[WC] Nb (niobium metal): average DOS within approximately ±0.4 eV of the Fermi level = 1.484 states/eV per atom
[r²SCAN] RuNi5Al6 (Cmmm): average DOS within approximately ±0.4 eV of the Fermi level = 0.446 states/eV per atom
[r²SCAN+D3(BJ)-ATM+SOC] Pt12HfIn7 (P3m1), far pair: average DOS within approximately ±0.4 eV of the Fermi level = 0.254 states/eV per atom
[vdW-DF2] La6RhZn2 (P-62m), neutral O interstitial defect, supercell size: 27 atoms: average DOS within approximately ±0.4 eV of the Fermi level = 1.188 states/eV per atom
[r²SCAN+SOC] SrMgPt2Zn (I-4m2), substitutional Y impurity at the Sr site, site fraction 1/5: average DOS within approximately ±0.4 eV of the Fermi level = 0.362 states/eV per atom
[r²SCAN] Ag14GaSn (Amm2), neutral Ag interstitial, supercell size: 32 atoms: average DOS within approximately ±0.4 eV of the Fermi level = 0.241 states/eV per atom
[GGA-PBEsol] La6Rh4Pd (I-42m), Zn substituting for Pd, 1 in 4: average DOS within approximately ±0.4 eV of the Fermi level = 0.678 states/eV per atom
[GGA-PBEsol] Mo2Si5C7 (R3m), substitutional In impurity at the Mo site (site 2 of 2), with 25% indium: average DOS within approximately ±0.4 eV of the Fermi level = 0.220 states/eV per atom
[GAM] Pd3Sn2S2 (I213), substitutional Sb impurity at the Sn site, site fraction 1/8: average DOS within approximately ±0.4 eV of the Fermi level = 0.344 states/eV per atom
[v2-sregTM] Co4Pt3Pd (P4/mmm), Ga substituting for Co (next to 4 Co, 4 Pd and 4 Pt), 6.25% Ga: average DOS within approximately ±0.4 eV of the Fermi level = 0.906 states/eV per atom, spin polarisation near the Fermi level = -58.05 %, net magnetic moment of the simulation cell (spin only) = 33.72 μ_B, largest atomic spin magnetic moment = 2.030 μ_B
[GGA-PBEsol] Ni3N (P6322), Cu substituting for Ni, 1 in 18: average DOS within approximately ±0.4 eV of the Fermi level = 0.624 states/eV per atom
[r²SCAN] Y5Ni2Sn (Fmmm): average DOS within approximately ±0.4 eV of the Fermi level = 0.982 states/eV per atom
[vdW-DF2] cubic perovskite strontium ferrate(IV): average DOS within approximately ±0.4 eV of the Fermi level = 0.297 states/eV per atom, spin polarisation near the Fermi level = -40.94 %, largest atomic spin magnetic moment = 2.740 μ_B [lab value: ordered moment = 2.7 μB (perovskite, for Fe, 77 K, helical spin structure)]
[r²SCAN+SOC] Ta6NbMo (Cmmm): average DOS within approximately ±0.4 eV of the Fermi level = 1.214 states/eV per atom
[GGA-PBEsol] Sc4Ga3Ge (Pmm2), neutral Sc on the Ga site (site 1 of 3), supercell size: 32 atoms: average DOS within approximately ±0.4 eV of the Fermi level = 0.752 states/eV per atom
[GGA-PBEsol] Ti6PdIn (Pm-3), neutral In vacancy, supercell size: 32 atoms: average DOS within approximately ±0.4 eV of the Fermi level = 1.380 states/eV per atom
[r²SCAN] Ca2MgAu3Al4 (C222), substitutional Pb impurity at the Al site (site 1 of 3), site fraction 1/12: average DOS within approximately ±0.4 eV of the Fermi level = 0.464 states/eV per atom
[rVV10] BiIn3Sb2Te9 (Cm): average DOS within approximately ±0.4 eV of the Fermi level = 0.335 states/eV per atom
[LDA] Sn5BiSb4 (Fmmm), substitutional Si impurity at the Sn site (next to 1 Bi and 5 Sb), site fraction 1/15: average DOS within approximately ±0.4 eV of the Fermi level = 0.519 states/eV per atom
[GGA-PBEsol] L10 CoPt (P4/mmm), substitutional Be impurity at the Pt site, site fraction 1/16: average DOS within approximately ±0.4 eV of the Fermi level = 1.176 states/eV per atom, spin polarisation near the Fermi level = -55.91 %, net magnetic moment of the simulation cell (spin only) = 34.19 μ_B, largest atomic spin magnetic moment = 1.825 μ_B
[HSE06] Cu8In6Sn6BiSb3 (Pm): average DOS within approximately ±0.4 eV of the Fermi level = 0.313 states/eV per atom
[PBEsol+SOC] Ti4Ru5Al (P4/mmm): average DOS within approximately ±0.4 eV of the Fermi level = 0.320 states/eV per atom
[PBEsol+SOC] CuTeSe (P213), substitutional P impurity at the Se site, with 25% phosphorus: average DOS within approximately ±0.4 eV of the Fermi level = 0.614 states/eV per atom
[r²SCAN] HfFe5 (F-43m), substitutional Cu impurity at the Fe site (16-fold site), site fraction 1/20: average DOS within approximately ±0.4 eV of the Fermi level = 0.549 states/eV per atom, spin polarisation near the Fermi level = -38.92 %, net magnetic moment of the simulation cell (spin only) = 43.45 μ_B, largest atomic spin magnetic moment = 3.034 μ_B